DFT results

| crystal | space group | functional | result |
|---|---|---|---|
| CrThSe3 | #62 | r²SCAN fit to orders | magnon bandwidth from energy mapping 38 meV; Curie–Weiss temperature Θ_CW from exchange parameters fitted to magnetic orderings 131 K; spin wave stiffness coefficient from exchange constants fitted to spin configurations 53 meV Å² |
| K2NiMnCl6 | P4/mmm | r²SCAN+U fit to orders | magnon bandwidth from energy mapping 108 meV; Curie–Weiss temperature Θ_CW from exchange parameters fitted to magnetic orderings -266 K; magnon velocity from energy mapping 13.4 km/s; Néel temperature in the mean-field approximation from a fit to the energies of magnetic configurations 347 K |